DFT results

MgZn3Se4 (P-43m), Fe on Mg's site, an ordered alloy; HSE06; distance from the Fe atom to its nearest neighbour, Se (charge +1): 2.42 Å; displacement of the Fe atom from the lattice site (charge +1): 0.00 Å; distance from the Fe atom to its nearest neighbour, Se (charge 0): 2.48 Å; displacement of the Fe atom from the lattice site (charge 0): 0.00 Å